First-principles data

DFT-HSE06 predicts that neutral v_Zr (4-fold site) in monoclinic Zr₄SiC₂ (P2₁/m) (28 atoms per supercell) has a density of states within about 0.4 eV of the Fermi energy of 0.405 states/eV per atom.
DFT-PBEsol predicts that a neutral Zr vacancy in PdZrF6 (R-3) (32-atom cell) has a density of states within about 0.4 eV of the Fermi energy of 0.897 states/eV per atom.
DFT-r2SCAN predicts that TaRh2 (C2/m) has a density of states within about 0.4 eV of the Fermi energy of 1.030 states/eV per atom.
DFT-PBEsol predicts that Ca_Tm in cubic Laves phase Ir₂Tm (site fraction 1/8) has a density of states within about 0.4 eV of the Fermi energy of 2.661 states/eV per atom, a spin polarization near the Fermi level of -71.64 %, a total spin moment m_s of the cell of 11.8 Bohr magnetons and a maximum local spin moment of 1.462 Bohr magnetons.
DFT-r2SCAN predicts that neutral v_W in orthorhombic RhIrMoW (Pmmm) (32 atoms per supercell) has a density of states within about 0.4 eV of the Fermi energy of 0.651 states/eV per atom.
DFT-r2SCAN predicts that monoclinic SnReMo₂S₈ (Cm) has a density of states within about 0.4 eV of the Fermi energy of 0.095 states/eV per atom.
DFT-r2SCAN gives I_Te in tetragonal AuBa₂Te₂F₂ (P4̄m2) (site fraction 1/8) a density of states within about 0.4 eV of the Fermi energy of 0.366 states/eV per atom.
DFT-HSE06 predicts that Pd_Pt in tetragonal PtRh₄Mg₅ (P4/mmm) (site fraction 1/4) has a density of states within about 0.4 eV of the Fermi energy of 0.322 states/eV per atom.
DFT-HSE06 gives Ni substituting for Pd (site 2 of 4) in PtPd9Bi2 (P4/mmm) (1 in 18) a density of states within about 0.4 eV of the Fermi energy of 0.543 states/eV per atom.
DFT-HSE06 predicts that monoclinic Sc₄SbTeSe₂ (P2/m) has a density of states within about 0.4 eV of the Fermi energy of 0.405 states/eV per atom, a modulus of rigidity (Hill average) of 45.93 GPa, a polycrystalline Young's modulus (Hill) of 115.2 GPa, a Voigt-Reuss-Hill Poisson ratio ν_VRH of 0.254, a longitudinal sound speed in the polycrystalline material of 5.078 km/s and a transverse elastic wave velocity in the polycrystal of 2.914 km/s.
HSE03 predicts that a neutral Sb vacancy in La5Pb3Sb (P63/mcm) (36-atom cell) has a density of states within about 0.4 eV of the Fermi energy of 0.673 states/eV per atom.
OFR2 predicts that trigonal CrHf₂N₃ (P3̄m1) has a density of states within about 0.4 eV of the Fermi energy of 0.282 states/eV per atom, a spin polarization near the Fermi level of -30.17 % and a maximum local spin moment of 2.226 Bohr magnetons.